Simulation summary

formula	space group	system	functional	result
Re5Fe	Cmmm	in the unit cell of Mn5Fe	PBEsol	arithmetic mean of the Voigt and Reuss shear moduli 377.9 GPa; polycrystalline Young's modulus (Hill) 1012 GPa; Poisson's ratio from the Hill-averaged bulk and shear moduli 0.339; longitudinal wave velocity of the polycrystalline aggregate 7.757 km s⁻¹; transverse sound velocity vt of the polycrystalline aggregate 3.825 km s⁻¹; elastic Debye temperature θD 582.5 K
ScGa2AlN4	Pm	-	LDA	calculated smallest direct gap 2.777 eV